Within OFR2, ZrPtAl (P$\bar{6}$2m, hexagonal) (remark: doubtful: it relaxed to a cell whose proportions differ from the given one's by over 8%) is found to have a formation energy of -1.1 eV/atom. ordered Hf$_{0.8}$Zr$_{0.2}$S$_{1.8}$Se$_{0.2}$ (P3m1, trigonal) was studied in SCAN (remark: doubtful: it includes the strain energy of another functional's geometry), where its formation energy equals -1.8 eV/atom. Sb$_{10}$Te$_3$ (R$\bar{3}$m, rhombohedral) was studied in r²SCAN+D3(BJ), where its formation energy equals 0.0 eV/atom. Ti3MoNi4 (R-3m) was studied in PBEsol, where its formation energy equals -0.3 eV/atom. Within PBEsol, ordered GaP$_{0.5}$As$_{0.5}$ (P4/mmm, tetragonal) is found to have a formation energy of 0.0 eV/atom. Within LDA, Ir$_8$Li$_3$HgGe$_4$ (I4/mmm, tetragonal) (remark: doubtful: it includes the strain energy of another functional's geometry) is found to have a formation energy of -0.1 eV/atom. Co$_6$PdCu (Pmm2, orthorhombic) was studied in PET-OMat-S (machine-learned potential), where its formation energy equals 0.1 eV/atom. Within AM05, Ti$_2$Ru$_6$C (Fm$\bar{3}$m, cubic) (remark: doubtful: it includes the strain energy of another functional's geometry) is found to have a formation energy of -0.3 eV/atom.